Relaxed structures from a DFT study of these cases:
- an N vacancy with added 2 H near the interface of Al2O3 on GaN(0001)
- an N vacancy near the interface of Al2O3 on GaN(0001)

They can include metastable forms and reference structures, such as a clean host or a free molecule. Learned potentials proposed many of the starting structures, and made any amorphous part.

A periodic cell (Al52Ga75H6N74O79, charge +2, net moment 1 μB), relaxed in r2SCAN:
286
Lattice="11.4785 0 0 -0.4415 11.47 0 -0.3313 -0.3754 23.6772" pbc="T T T"
N 7.859 5.51 0.049
N 0.796 10.109 0.039
N 8.736 2.47 0.107
N 2.52 4.029 0.095
N 10.949 4.806 0.122
N 6.539 0.187 0.225
N 0.331 1.71 0.167
N 4.753 6.278 0.164
N 6.97 8.564 0.157
N 3.914 9.383 0.177
N 1.686 7.088 0.26
N 10.048 7.845 0.302
N 9.149 10.899 0.279
Ga 5.164 1.499 0.655
Ga 2.153 2.202 0.657
Ga 10.467 3.028 0.746
Ga 7.354 3.749 0.662
Ga 4.321 4.484 0.727
Ga 2.556 10.646 0.71
Ga 8.299 0.745 0.836
Ga 1.21 5.274 0.778
Ga 9.57 6.017 0.796
Ga 6.559 6.764 0.763
Ga 3.497 7.595 0.78
Ga 0.337 8.384 0.811
Ga 5.68 9.843 0.809
Ga 10.955 11.364 0.76
Ga 8.687 9.097 0.882
N 5.191 1.46 2.66
N 2.098 2.207 2.656
N 10.495 2.992 2.708
N 7.393 3.74 2.676
N 4.303 4.506 2.713
N 6.531 6.801 2.735
N 3.462 7.594 2.741
N 2.561 10.654 2.685
N 10.942 11.412 2.71
N 8.29 0.701 2.771
N 1.218 5.319 2.776
N 9.609 6.028 2.758
N 0.358 8.375 2.78
N 8.739 9.098 2.816
N 5.666 9.87 2.755
Ga 2.534 3.972 3.224
Ga 3.445 0.964 3.312
Ga 0.334 1.723 3.331
Ga 5.643 3.228 3.321
Ga 7.833 5.506 3.349
Ga 4.774 6.287 3.34
Ga 1.7 7.123 3.323
Ga 3.889 9.395 3.343
Ga 0.806 10.181 3.316
Ga 6.513 0.199 3.356
Ga 8.718 2.491 3.358
Ga 10.919 4.757 3.383
Ga 10.064 7.807 3.389
Ga 6.969 8.581 3.4
Ga 9.179 10.896 3.382
H 2.684 5.187 4.968
N 6.507 0.182 5.311
N 3.433 1.008 5.287
N 0.341 1.754 5.306
N 8.705 2.439 5.322
N 5.637 3.23 5.293
N 2.525 4.216 5.288
N 10.829 4.677 5.338
N 7.792 5.506 5.309
N 4.715 6.308 5.311
N 10.111 7.755 5.345
N 7.002 8.589 5.349
N 3.883 9.397 5.303
N 0.835 10.36 5.257
N 9.195 10.879 5.339
H 0.527 9.459 5.604
Ga 3.43 7.634 5.938
Ga 11.342 -0.006 6.008
Ga 8.27 0.658 5.969
Ga 5.206 1.459 5.963
Ga 2.064 2.108 6.026
Ga 10.436 2.922 6.01
Ga 7.401 3.721 5.966
Ga 4.407 4.509 6.002
Ga 9.526 5.981 5.982
Ga 6.52 6.817 5.96
Ga 8.802 9.079 5.988
Ga 5.67 9.872 5.965
Ga 2.607 10.683 5.98
Ga 0.428 7.553 6.094
Ga 0.982 5.162 6.199
N -0.072 -0.112 7.942
N 8.288 0.639 7.917
N 5.174 1.434 7.901
N 2.097 2.188 7.935
N 7.412 3.717 7.912
N 4.315 4.49 7.906
N 9.595 5.988 7.93
N 6.531 6.799 7.896
N 3.397 7.544 7.877
N 0.372 8.238 7.923
N 8.779 9.065 7.927
N 5.629 9.857 7.904
N 2.537 10.616 7.908
N 10.503 2.918 7.962
N 1.194 5.177 8.104
Ga 5.646 3.206 8.543
Ga 4.767 6.292 8.511
Ga 6.983 8.601 8.529
Ga 3.862 9.345 8.547
Ga 6.508 0.178 8.573
Ga 3.434 0.908 8.609
Ga 8.72 2.415 8.574
Ga 2.593 3.935 8.616
Ga 7.823 5.508 8.586
Ga 10.06 7.757 8.608
Ga 0.792 10.044 8.585
Ga 9.192 10.856 8.595
Ga 0.336 1.647 8.671
Ga 10.844 4.7 8.675
Ga 1.689 7.011 8.663
N 4.775 6.307 10.421
N 6.482 0.23 10.509
N 3.397 0.903 10.545
N 8.736 2.424 10.502
N 5.634 3.235 10.452
N 2.611 3.944 10.55
N 7.807 5.517 10.537
N 10.071 7.729 10.548
N 6.988 8.65 10.452
N 3.849 9.35 10.475
N 9.217 10.866 10.529
N 0.349 1.615 10.643
N 10.859 4.715 10.615
N 1.702 6.999 10.605
N 0.798 9.986 10.55
Ga 1.221 5.181 11.047
Ga 7.395 3.7 11.078
Ga 4.387 4.542 11.105
Ga 6.507 6.857 11.095
Ga 3.493 7.573 11.123
Ga 8.772 9.091 11.11
Ga 5.629 9.904 11.078
Ga 8.274 0.639 11.204
Ga 5.147 1.501 11.192
Ga 2.128 2.181 11.248
Ga 10.466 2.892 11.194
Ga 2.531 10.585 11.213
Ga 9.523 6.006 11.318
Ga 0.335 8.218 11.282
Ga -0.509 11.24 11.305
H 8.3 0.557 12.733
O 6.582 7.392 12.846
O 7.319 3.351 12.89
O 4.795 4.783 12.928
O 1.113 5.012 12.868
O 3.884 7.502 12.91
O 9.078 8.948 12.929
O 5.317 9.997 12.882
O 4.777 1.939 12.952
O 1.824 2.432 13.068
O 10.392 2.985 13.111
O -0.242 10.69 13.09
O 2.548 10.825 13.083
O 9.023 6.123 13.154
O 0.226 7.836 13.171
Al 8.137 7.671 13.688
Al 5.605 3.302 13.764
Al 0.505 3.582 13.826
Al 5.293 8.39 13.83
Al 8.721 2.9 13.92
Al 4.038 6.06 13.942
Al 0.846 6.371 13.964
Al 4.151 10.907 13.955
Al 10.569 9.191 14.092
Al 1.131 11.13 14.314
Al 2.847 2.391 14.543
O 8.656 1.323 14.761
O -0.287 5.223 14.843
O 2.437 6.193 14.777
Al 9.341 5.735 14.937
O 6.964 8.628 14.866
O 5.545 0.474 15.015
O 4.119 3.602 14.996
O 4.244 9.429 14.983
O 5.086 6.863 15.08
O 9.651 7.624 15.111
O 3.062 0.723 15.207
O 0.424 0.774 15.192
O 6.659 2.979 15.236
O 8.979 4.018 15.209
O 0.709 9.611 15.232
O 9.442 10.244 15.224
Al 10.148 0.5 15.386
O 1.368 3.138 15.38
Al 7.031 1.172 15.605
O 7.534 5.95 15.662
Al 7.958 9.648 15.957
Al 6.504 7.324 16.145
Al 7.459 4.228 16.303
Al 4.511 0.842 16.506
Al 2.428 6.503 16.522
Al -0.152 5.08 16.649
O 7.26 11.102 16.577
Al 0.625 1.982 16.651
Al 4.339 3.969 16.727
Al 4.074 9.169 16.674
O 10.328 1.458 16.851
O 0.744 6.526 16.89
O 2.596 8.224 16.866
Al 0.976 9.091 16.895
O 9.734 5.833 16.978
Al 9.621 7.618 17.033
O 7.97 8.278 17.096
O 6.147 1.45 17.217
O 3.807 2.37 17.268
O 5.915 4.537 17.367
O 3.222 5.216 17.429
O 5.329 8.066 17.364
O 10.765 8.911 17.442
O -0.001 3.574 17.528
O 3.978 10.763 17.473
O 8.497 3.832 17.791
Al 9.551 2.469 18.04
Al 7.143 0.38 18.093
O 1.521 1.412 18.135
O 1.556 9.863 18.479
Al 9.055 5.371 18.711
O 8.49 1.199 18.774
Al 3.268 2.322 18.948
O 9.697 7.231 19.02
Al 5.071 7.687 19.075
Al 10.269 9.318 19.119
Al 1.529 -0.016 19.211
Al 5.884 4.646 19.191
O 5.905 10.804 19.263
O -0.631 11.034 19.31
Al 0.304 3.478 19.398
O 2.127 3.686 19.375
Al 2.921 5.33 19.378
O 4.642 6.022 19.441
O 8.683 10.133 19.38
Al 4.093 10.667 19.366
O 10.56 2.207 19.514
O 10.693 4.965 19.493
O 1.665 6.653 19.462
O 3.748 8.824 19.454
O 3.393 0.619 19.616
Al 9.861 0.512 19.687
O 4.793 3.283 19.665
O 7.522 5.221 19.712
Al 1.941 8.456 19.653
Al -0.198 6.681 19.829
O 6.502 8.097 19.947
Al 7.109 9.693 19.868
O 0.111 8.521 20.091
O 1.577 -0.269 21.144
O 6.72 2.086 21.349
O 0.529 3.621 21.332
O 3.032 5.157 21.316
O 3.983 10.642 21.334
O 9.322 0.642 21.422
Al 5.23 2.949 21.529
O 5.801 4.773 21.544
O 2.036 8.657 21.481
O 3.404 2.305 21.574
O 8.952 3.868 21.589
Al 7.595 5.14 21.638
O 10.796 6.339 21.579
O 7.23 9.767 21.643
Al 3.167 0.475 21.655
O 8.023 6.925 21.739
O 4.835 7.652 21.756
O 10.025 9.273 21.758
Al 0.471 9.601 21.752
Al 8.339 2.141 21.887
Al 2.23 3.658 21.858
Al 10.6 4.536 21.894
Al 6.634 8.076 21.884
Al 4.479 5.908 21.965
Al 3.67 9.017 21.987
Al 9.628 7.538 22.144
Al 8.755 10.486 22.132
H -0.028 1.322 22.822
H 6.243 -0.217 22.88
H 1.344 6.739 22.915
N 3.095 0.53 23.644
N 5.262 2.878 23.656

A periodic cell (Al52Ga75H6N74O79, charge +2, net moment 1 μB), relaxed in r2SCAN:
286
Lattice="11.4785 0 0 -0.4415 11.47 0 -0.3313 -0.3754 23.6772" pbc="T T T"
N 7.856 5.521 0.042
N 0.792 10.122 0.026
N 8.745 2.481 0.102
N 2.525 4.035 0.111
N 6.967 8.572 0.15
N 6.543 0.195 0.218
N 0.338 1.728 0.169
N 10.966 4.826 0.154
N 4.745 6.285 0.167
N 3.912 9.386 0.171
N 1.676 7.088 0.29
N 10.042 7.859 0.291
N 9.149 10.911 0.27
Ga 5.167 1.503 0.649
Ga 2.163 2.205 0.66
Ga 10.471 3.04 0.75
Ga 7.361 3.758 0.652
Ga 4.329 4.487 0.721
Ga 2.554 10.649 0.697
Ga 8.302 0.756 0.83
Ga 1.235 5.271 0.809
Ga 9.561 6.038 0.791
Ga 6.552 6.775 0.76
Ga 3.488 7.604 0.788
Ga 0.327 8.403 0.807
Ga 5.678 9.851 0.801
Ga 10.953 11.38 0.752
Ga 8.682 9.111 0.875
N 11.37 -0.014 2.699
N 5.196 1.464 2.656
N 2.113 2.178 2.655
N 10.5 3.018 2.709
N 7.418 3.752 2.666
N 4.35 4.509 2.705
N 9.557 6.07 2.747
N 6.503 6.817 2.73
N 3.445 7.607 2.745
N 5.664 9.883 2.747
N 2.557 10.638 2.67
N 8.29 0.716 2.764
N 1.09 5.5 2.834
N 0.314 8.451 2.761
N 8.723 9.12 2.808
Ga 3.468 0.906 3.326
Ga 5.704 3.216 3.328
Ga 3.899 9.401 3.344
Ga 0.785 10.235 3.312
Ga 6.522 0.204 3.357
Ga 0.33 1.748 3.359
Ga 8.727 2.496 3.364
Ga 2.827 3.718 3.427
Ga 10.803 4.787 3.401
Ga 7.8 5.529 3.351
Ga 4.751 6.307 3.354
Ga 1.679 7.311 3.428
Ga 10.045 7.838 3.387
Ga 6.961 8.592 3.4
Ga 9.177 10.912 3.382
H 1.565 5.07 3.63
N 6.511 0.19 5.307
N 3.432 0.982 5.286
N 0.332 1.745 5.314
N 8.704 2.455 5.321
N 5.617 3.245 5.288
N 2.51 4.017 5.312
N 10.854 4.697 5.34
N 7.793 5.511 5.305
N 4.706 6.314 5.306
N 10.113 7.753 5.338
N 6.998 8.59 5.346
N 3.885 9.401 5.301
N 0.827 10.367 5.25
N 9.192 10.88 5.335
H 0.499 9.459 5.56
Ga 3.455 7.641 5.94
Ga 11.342 0.004 6.011
Ga 8.274 0.667 5.969
Ga 5.194 1.463 5.957
Ga 2.084 2.188 6.005
Ga 10.448 2.933 6.009
Ga 7.383 3.728 5.967
Ga 4.31 4.524 5.962
Ga 9.531 5.981 5.986
Ga 6.514 6.814 5.96
Ga 8.801 9.082 5.986
Ga 5.672 9.881 5.966
Ga 2.597 10.684 5.983
Ga 1.105 5.14 6.11
Ga 0.438 7.546 6.07
N -0.076 -0.119 7.942
N 8.287 0.642 7.914
N 5.169 1.434 7.895
N 2.092 2.17 7.943
N 7.407 3.719 7.907
N 4.302 4.491 7.882
N 9.594 5.988 7.925
N 6.528 6.799 7.892
N 3.397 7.545 7.867
N 0.375 8.227 7.901
N 8.777 9.064 7.922
N 5.629 9.86 7.901
N 2.534 10.608 7.907
N 10.503 2.917 7.957
N 1.207 5.175 8.048
Ga 5.633 3.212 8.524
Ga 4.762 6.281 8.499
Ga 6.981 8.601 8.524
Ga 3.861 9.345 8.544
Ga 6.506 0.184 8.569
Ga 3.424 0.906 8.603
Ga 8.72 2.42 8.568
Ga 2.587 3.922 8.604
Ga 10.864 4.703 8.64
Ga 7.823 5.508 8.581
Ga 1.689 6.997 8.643
Ga 10.062 7.756 8.596
Ga 0.79 10.037 8.575
Ga 9.19 10.857 8.591
Ga 0.342 1.642 8.662
N 5.629 3.237 10.438
N 4.772 6.306 10.41
N 6.987 8.65 10.446
N 6.481 0.232 10.505
N 3.397 0.9 10.543
N 8.734 2.426 10.495
N 2.607 3.943 10.541
N 7.806 5.517 10.53
N 10.072 7.73 10.537
N 3.849 9.348 10.47
N 0.796 9.983 10.543
N 9.214 10.866 10.524
N 0.345 1.612 10.639
N 10.864 4.717 10.59
N 1.7 6.996 10.587
Ga 1.221 5.18 11.036
Ga 7.39 3.7 11.067
Ga 4.382 4.541 11.094
Ga 6.504 6.856 11.086
Ga 3.491 7.57 11.112
Ga 8.771 9.091 11.1
Ga 5.628 9.905 11.071
Ga 8.273 0.641 11.197
Ga 5.144 1.503 11.184
Ga 2.125 2.18 11.239
Ga 10.467 2.896 11.178
Ga 2.529 10.584 11.207
Ga 9.525 6.004 11.302
Ga 0.335 8.216 11.269
Ga -0.511 11.24 11.297
H 8.299 0.563 12.727
O 6.578 7.39 12.839
O 4.777 1.944 12.946
O 7.318 3.355 12.882
O 4.793 4.786 12.918
O 1.111 5.015 12.859
O 3.88 7.5 12.901
O 9.077 8.949 12.921
O 5.317 9.996 12.876
O 1.824 2.435 13.062
O 10.392 2.994 13.099
O 9.026 6.125 13.142
O -0.243 10.692 13.083
O 2.548 10.826 13.079
O 0.227 7.84 13.161
Al 8.134 7.671 13.676
Al 5.605 3.308 13.754
Al 0.505 3.583 13.815
Al 5.289 8.389 13.82
Al 8.723 2.905 13.908
Al 4.034 6.059 13.935
Al 4.152 10.906 13.947
Al 0.845 6.374 13.954
Al 10.568 9.194 14.081
Al 1.13 11.133 14.305
Al 2.847 2.397 14.535
O 8.657 1.33 14.756
O -0.288 5.231 14.838
O 2.433 6.197 14.773
Al 9.342 5.739 14.924
O 6.963 8.628 14.857
O 5.545 0.475 15.008
O 4.116 3.612 14.988
O 4.242 9.429 14.976
O 5.083 6.863 15.073
O 9.653 7.627 15.103
O 3.06 0.731 15.204
O 0.423 0.778 15.182
O 6.655 2.985 15.231
O 8.98 4.021 15.2
O 0.711 9.617 15.227
O 9.441 10.247 15.215
Al 10.147 0.503 15.379
O 1.365 3.143 15.374
Al 7.03 1.177 15.595
O 7.534 5.953 15.652
Al 7.957 9.651 15.946
Al 6.503 7.326 16.136
Al 7.461 4.232 16.295
Al 4.51 0.846 16.497
Al 2.425 6.504 16.518
Al 0.625 1.983 16.642
Al -0.156 5.08 16.643
O 7.26 11.106 16.569
Al 4.341 3.976 16.719
Al 4.071 9.171 16.666
O 10.331 1.453 16.849
O 0.745 6.519 16.899
O 2.592 8.226 16.863
Al 0.978 9.102 16.889
O 9.732 5.838 16.975
Al 9.621 7.623 17.021
O 7.971 8.282 17.088
O 6.146 1.453 17.209
O 3.81 2.377 17.261
O 5.917 4.543 17.362
O 3.224 5.219 17.427
O 5.328 8.069 17.357
O 10.768 8.914 17.437
O -0.011 3.572 17.524
O 3.975 10.767 17.467
O 8.498 3.836 17.785
Al 9.559 2.476 18.03
Al 7.146 0.386 18.084
O 1.526 1.418 18.129
O 1.558 9.871 18.476
Al 9.056 5.377 18.705
O 8.492 1.207 18.766
Al 3.26 2.327 18.934
O 9.696 7.24 19.02
Al 5.07 7.692 19.067
Al 10.266 9.319 19.112
Al 1.528 -0.01 19.206
Al 5.884 4.65 19.183
O 5.905 10.812 19.256
O -0.632 11.038 19.304
Al 0.299 3.488 19.398
O 2.122 3.692 19.375
Al 2.922 5.334 19.373
O 4.642 6.026 19.439
O 8.682 10.139 19.374
Al 4.093 10.675 19.358
O 10.561 2.213 19.513
O 10.697 4.974 19.485
O 1.669 6.658 19.463
O 3.75 8.83 19.451
O 3.396 0.629 19.615
Al 1.942 8.462 19.648
Al 9.861 0.517 19.678
O 4.789 3.29 19.663
O 7.524 5.22 19.711
Al -0.195 6.687 19.823
O 6.5 8.103 19.941
Al 7.107 9.699 19.86
O 0.112 8.528 20.085
O 1.577 -0.258 21.138
O 6.73 2.11 21.345
O 0.528 3.632 21.343
O 3.03 5.163 21.318
O 3.984 10.649 21.329
O 9.323 0.651 21.415
Al 5.231 2.96 21.522
O 5.799 4.783 21.546
O 2.035 8.665 21.477
Al 3.169 0.483 21.648
O 3.404 2.316 21.582
O 8.965 3.885 21.602
Al 7.595 5.147 21.633
O 10.801 6.348 21.579
O 7.229 9.774 21.636
O 8.023 6.933 21.732
O 10.024 9.282 21.747
Al 0.47 9.61 21.741
O 4.835 7.658 21.753
Al 8.35 2.153 21.882
Al 2.23 3.667 21.861
Al 10.61 4.552 21.917
Al 6.633 8.083 21.877
Al 4.477 5.916 21.965
Al 3.669 9.022 21.98
Al 9.627 7.549 22.133
Al 8.754 10.494 22.122
H -0.016 1.347 22.823
H 6.245 -0.21 22.873
H 1.326 6.718 22.944
N 3.099 0.535 23.641
N 5.267 2.883 23.654

A periodic cell (Al52Ga75H6N74O79, charge +2, net moment 1 μB), relaxed in r2SCAN:
286
Lattice="11.4785 0 0 -0.4415 11.47 0 -0.3313 -0.3754 23.6772" pbc="T T T"
N 2.515 3.968 0.01
N 10.879 4.76 0.038
N 7.813 5.489 0.048
N 0.767 10.095 0.019
N 8.692 2.44 0.099
N 6.501 0.146 0.232
N 0.307 1.68 0.166
N 4.684 6.268 0.234
N 6.923 8.542 0.161
N 3.851 9.311 0.241
N 1.619 7.036 0.294
N 9.984 7.825 0.273
N 9.123 10.881 0.28
Ga 1.163 5.161 0.634
Ga 5.135 1.47 0.659
Ga 2.137 2.171 0.653
Ga 10.43 2.992 0.719
Ga 7.319 3.726 0.663
Ga 4.276 4.445 0.734
Ga 0.27 8.374 0.73
Ga 2.518 10.615 0.737
Ga 8.262 0.717 0.835
Ga 9.54 5.987 0.757
Ga 6.519 6.744 0.775
Ga 5.63 9.808 0.827
Ga 10.931 11.34 0.77
Ga 3.393 7.539 0.911
Ga 8.641 9.083 0.873
N 2.102 2.158 2.643
N 1.144 5.015 2.582
N 5.177 1.437 2.663
N 10.462 2.941 2.686
N 7.381 3.725 2.674
N 4.291 4.484 2.716
N 9.599 6.009 2.729
N 6.514 6.79 2.746
N 0.236 8.444 2.693
N 2.538 10.611 2.717
N 10.931 11.383 2.724
N 8.269 0.678 2.767
H 1.392 5.975 2.803
H 0.992 7.776 2.824
N 8.705 9.088 2.808
N 5.636 9.849 2.77
N 3.347 7.54 2.925
Ga 3.435 0.929 3.333
Ga 0.334 1.701 3.329
Ga 5.635 3.206 3.327
Ga 2.563 3.898 3.32
Ga 10.866 4.698 3.349
Ga 7.826 5.489 3.347
Ga 6.5 0.188 3.363
Ga 8.7 2.467 3.353
Ga 4.78 6.248 3.366
Ga 10.006 7.785 3.372
Ga 6.944 8.572 3.409
Ga 3.879 9.385 3.4
Ga 0.79 10.181 3.382
Ga 9.163 10.885 3.386
Ga 2.138 7.056 4.407
N 6.55 0.224 5.314
N 3.439 0.953 5.298
N 0.357 1.704 5.299
N 8.743 2.478 5.314
N 5.649 3.244 5.293
N 2.563 3.971 5.289
N 10.915 4.729 5.305
N 7.863 5.524 5.305
N 4.768 6.309 5.34
N 10.098 7.803 5.327
N 0.818 10.133 5.332
N 9.202 10.886 5.341
N 6.988 8.598 5.357
N 3.956 9.466 5.354
Ga 4.332 4.503 5.948
Ga 11.387 -0.047 6.001
Ga 8.31 0.702 5.971
Ga 5.204 1.468 5.957
Ga 2.112 2.182 5.981
Ga 10.495 2.941 5.982
Ga 7.415 3.742 5.956
Ga 1.18 5.119 5.961
Ga 9.617 6.019 5.975
Ga 6.581 6.804 5.974
Ga 8.751 9.112 5.987
Ga 5.72 9.941 5.993
Ga 2.58 10.669 6.006
Ga 3.689 7.739 6.122
Ga 0.244 8.476 6.058
N -0.052 -0.089 7.946
N 8.32 0.679 7.918
N 5.193 1.46 7.899
N 2.108 2.214 7.931
N 10.538 2.961 7.932
N 7.432 3.748 7.901
N 4.33 4.524 7.877
N 1.239 5.287 7.895
N 9.627 6.029 7.911
N 6.567 6.824 7.907
N 0.375 8.323 7.94
N 8.794 9.096 7.926
N 5.667 9.901 7.929
N 2.553 10.644 7.94
N 3.479 7.606 7.979
Ga 5.655 3.239 8.519
Ga 2.593 3.988 8.547
Ga 4.814 6.289 8.537
Ga 7.005 8.627 8.547
Ga 6.541 0.227 8.582
Ga 3.443 0.954 8.603
Ga 0.362 1.679 8.645
Ga 8.755 2.462 8.556
Ga 10.915 4.755 8.584
Ga 7.864 5.528 8.578
Ga 1.706 7.064 8.584
Ga 10.071 7.785 8.613
Ga 3.902 9.422 8.604
Ga 9.215 10.89 8.599
Ga 0.818 10.114 8.65
N 5.645 3.261 10.436
N 4.805 6.325 10.437
N 6.51 0.265 10.518
N 3.412 0.935 10.544
N 8.758 2.463 10.483
N 2.611 3.99 10.494
N 10.897 4.752 10.542
N 7.835 5.539 10.528
N 1.717 7.038 10.547
N 10.089 7.76 10.546
N 7.011 8.674 10.467
N 3.876 9.397 10.515
N 9.238 10.893 10.535
N 0.358 1.642 10.625
N 0.817 10.026 10.592
Ga 1.24 5.226 11.017
Ga 7.407 3.724 11.066
Ga 4.392 4.559 11.087
Ga 6.537 6.874 11.101
Ga 3.511 7.6 11.101
Ga 8.794 9.12 11.118
Ga 5.663 9.939 11.094
Ga 8.303 0.683 11.196
Ga 5.161 1.528 11.184
Ga 2.134 2.223 11.207
Ga 10.49 2.937 11.157
Ga 2.551 10.626 11.24
Ga 9.555 6.025 11.294
Ga 0.357 8.243 11.274
Ga -0.496 11.281 11.33
H 8.352 0.622 12.726
O 1.098 5.042 12.835
O 4.779 1.941 12.947
O 7.32 3.358 12.876
O 4.789 4.78 12.92
O 6.605 7.392 12.854
O 3.905 7.523 12.893
O 9.094 8.97 12.938
O 5.358 10.019 12.896
O 1.838 2.464 13.03
O 10.401 3.014 13.084
O 9.054 6.133 13.137
O -0.235 10.724 13.117
O 2.561 10.828 13.107
O 0.236 7.854 13.157
Al 8.163 7.68 13.691
Al 5.605 3.303 13.757
Al 0.517 3.601 13.798
Al 5.316 8.403 13.825
Al 8.729 2.902 13.9
Al 4.056 6.077 13.914
Al 0.853 6.39 13.95
Al 4.171 10.912 13.954
Al 10.581 9.216 14.099
Al 1.143 11.12 14.357
Al 2.852 2.383 14.506
O 2.455 6.185 14.742
O 8.659 1.329 14.762
O -0.268 5.238 14.841
Al 9.356 5.732 14.921
O 6.973 8.633 14.864
O 5.539 0.489 15.019
O 4.121 3.579 14.991
O 4.267 9.435 14.978
O 5.09 6.865 15.075
O 9.632 7.622 15.11
O 3.058 0.729 15.212
O 0.441 0.761 15.245
O 6.66 2.98 15.223
O 8.971 4.027 15.187
O 0.698 9.575 15.236
O 9.445 10.265 15.241
O 1.376 3.134 15.34
Al 10.16 0.524 15.401
Al 7.028 1.181 15.602
O 7.544 5.96 15.677
Al 7.959 9.657 15.955
Al 6.505 7.333 16.142
Al 7.445 4.236 16.28
Al 4.499 0.85 16.506
Al 2.469 6.523 16.476
Al -0.103 5.157 16.644
O 7.239 11.101 16.573
Al 0.641 2.032 16.657
Al 4.301 3.957 16.718
Al 4.093 9.185 16.667
O 10.323 1.569 16.821
O 0.751 6.679 16.775
O 2.645 8.222 16.848
Al 0.948 8.943 16.875
O 9.764 5.829 16.991
Al 9.583 7.608 17.031
O 7.952 8.289 17.101
O 6.138 1.461 17.216
O 3.785 2.364 17.286
O 5.883 4.532 17.339
O 3.161 5.198 17.408
O 5.336 8.072 17.362
O 10.723 8.892 17.442
O 0.139 3.673 17.531
O 3.983 10.768 17.475
O 8.47 3.841 17.778
Al 9.459 2.445 18.045
Al 7.097 0.354 18.087
O 1.499 1.43 18.166
O 1.518 9.81 18.455
Al 9.028 5.361 18.719
O 8.455 1.161 18.768
Al 3.273 2.298 18.976
O 9.656 7.197 19.033
Al 5.044 7.67 19.061
Al 10.255 9.326 19.107
Al 1.52 -0.048 19.18
Al 5.851 4.635 19.155
O 5.884 10.781 19.272
O -0.651 11.038 19.284
Al 0.3 3.455 19.374
O 2.141 3.667 19.44
Al 2.894 5.329 19.376
O 4.611 6.003 19.397
O 1.609 6.631 19.429
O 3.717 8.796 19.44
O 8.666 10.118 19.391
Al 4.076 10.628 19.373
O 10.517 2.213 19.471
O 10.644 4.93 19.546
O 3.382 0.571 19.606
Al 1.912 8.437 19.649
Al 9.842 0.504 19.685
O 4.796 3.265 19.663
O 7.474 5.206 19.705
Al -0.242 6.671 19.848
Al 7.091 9.671 19.874
O 6.458 8.085 19.958
O 0.076 8.51 20.089
O 1.558 -0.304 21.122
O 6.675 2.037 21.347
O 0.491 3.574 21.307
O 2.996 5.166 21.317
O 9.301 0.632 21.416
O 3.95 10.581 21.356
O 3.399 2.256 21.535
Al 5.204 2.926 21.53
O 1.998 8.61 21.485
O 8.877 3.838 21.556
O 5.743 4.763 21.58
Al 7.535 5.12 21.636
O 10.758 6.332 21.583
O 7.209 9.745 21.649
Al 3.147 0.429 21.656
O 7.969 6.902 21.731
Al 0.441 9.581 21.74
Al 2.213 3.617 21.771
Al 10.539 4.503 21.8
O 4.791 7.62 21.776
O 9.994 9.258 21.755
Al 8.292 2.115 21.884
Al 6.586 8.058 21.887
Al 4.424 5.888 22.033
Al 3.617 8.966 22.039
Al 9.571 7.524 22.119
Al 8.731 10.473 22.131
H -0.045 1.286 22.821
H 6.204 -0.261 22.887
H 1.357 6.726 22.952
N 3.071 0.486 23.643
N 5.228 2.85 23.66
